First-principles data

* an O vacancy with added Se near the interface of amorphous SiO2 on amorphous InGaZnO4 (model 2), 0.5 Å into the amorphous InGaZnO4 from interface 1: HISS (remark: one site in one model; includes a wider rearrangement of the stack; a lower structure may be missing; not checked against measurements) binding energy E_b referenced to an isolated Se atom, positive for a bound state, with the defect charge unchanged at +2 1.93 eV, energy released on binding a free Se atom, with the Fermi level at the valence-band maximum of amorphous InGaZnO4 1.93 eV, selenium binding energy (positive when bound, relative to the free atom) for a midgap Fermi level in amorphous InGaZnO4 1.93 eV